With r²SCAN, we obtain for the (211) surface of Y12Co6Te [Im-3] a work function of 3.03 eV.

With r²SCAN, we obtain for Ti$_{2}$GeC MAX phase [P6$_{3}$/mmc] a formation energy of -0.89 eV/atom.

Calculations on Mn2B3 [Cmcm] (u: 6.0, j: 0.5, double counting: fixed, bands: r2scan, kelvin: 600) with r²SCAN+DMFT at 600 K with U = 6 eV, J = 0.5 eV and a fixed double counting, paramagnetic yield a paramagnet's gap by DMFT of 0.0 eV, a paramagnet's largest lasting local moment along one axis by DMFT of 0.87 μB and a largest instantaneous local moment along one axis by DMFT of 1.94 μB.

Calculations on PdAu [R$\bar{3}$m] with r²SCAN yield a shear modulus of 43 GPa and a Young's modulus of 120 GPa.